DFT results

1. Al2GaAs3 in P1: DFT (r2SCAN) electron band mass 0.17 mₑ
2. triclinic Ga10AlInP10As2 in P1, No. 1: DFT (PBE) electron band mass 0.24 mₑ
3. Sn3GeS4Se4 in P3m1: vdW-DF-C09 electron band mass 0.48 mₑ
4. monoclinic W2MoS5Se in Cm, No. 8: PBE+D3(BJ) (remark: doubtful) electron band mass 0.62 mₑ
5. monoclinic LiZnPTe2Se2 in C2, No. 5: DFT (PBEsol) electron band mass 0.67 mₑ
6. monoclinic Al2InP2As in Cm, No. 8: PBE+D3 electron band mass 0.36 mₑ
7. In8SeS5 in P2/m: r2SCAN+D4 electron band mass 0.15 mₑ
8. hexagonal HfSiC2 in P63mc, No. 186: DFT (PBEsol) electron band mass 0.31 mₑ
9. WMoO6 in Pmc21: rev-vdW-DF2 electron band mass 0.80 mₑ
10. Ge2ScBiSeTe4 in Cm: DFT (PBEsol) (remark: doubtful) electron band mass 0.25 mₑ
11. AlCl3 in C2/m: rev-vdW-DF2 electron band mass 0.98 mₑ
12. tetragonal Ag4BrClI2 in I4mm, No. 107: PBE+D3(BJ) electron band mass 0.21 mₑ
13. monoclinic CsCrAs2Te7 in C2, No. 5: PW91 (remark: doubtful: the gap is so narrow that the bands may be inverted) electron band mass 0.26 mₑ
14. cubic YF3 in Pm-3m, No. 221: DFT-LDA electron band mass 0.87 mₑ
15. trigonal InGaS2 in P3m1, No. 156: DFT-LDA electron band mass 0.14 mₑ
16. monoclinic Al2AsSb in Cm, No. 8: revPBE electron band mass 0.33 mₑ
17. Hf2ZrSnO8 in Cm: DFT-LDA electron band mass 0.67 mₑ
18. monoclinic InGa2Se2S in Cm, No. 8: r2SCAN+rVV10 electron band mass 0.14 mₑ
19. monoclinic Al6PSb2As3 in Pm, No. 6: DFT (PBEsol) electron band mass 0.18 mₑ
20. monoclinic YCl3 in C2/m, No. 12, two-dimensional (2D) nanosheet, 2 layers: r2SCAN+D3(BJ) (remark: doubtful) electron band mass 1.41 mₑ
21. monoclinic MgHgZn2S4 in Pm, No. 6: DFT (PBEsol) electron band mass 0.14 mₑ
22. monoclinic Be6TeSe5 in Cm, No. 8: DFT-LDA (remark: doubtful) electron band mass 0.34 mₑ
23. ScAlO3 in R3c: DFT (PBEsol) (remark: doubtful) electron band mass 2.76 mₑ
24. rhombohedral Ga2TeSe in R3m, No. 160, two-dimensional (2D) nanosheet, 3 layers: revPBE+D3(BJ) electron band mass 0.15 mₑ
25. InS in C2/m, sheet, 5 layers: PBE+D3(BJ) electron band mass 0.30 mₑ
26. monoclinic HfSn2S6 in C2/m, No. 12, two-dimensional (2D) nanosheet, 1 layer: PBE+D3(BJ) electron band mass 0.60 mₑ
27. cubic perovskite CsSrCl3: DFT (r2SCAN) electron band mass 0.42 mₑ
28. Sb2SeS2 in Pnma: DFT-LDA electron band mass 0.35 mₑ
29. triclinic CsSrI3 in P1, No. 1: DFT (PBE) electron band mass 0.34 mₑ
30. rhombohedral GeBi2Te4 in R3m, No. 160: DFT (PBE) electron band mass 0.12 mₑ
31. Cs4Tl3InI8 in P-3m1: DFT (PBE) electron band mass 0.40 mₑ
32. orthorhombic Na12Au2CuAgO8 in Amm2, No. 38: AM05 electron band mass 1.00 mₑ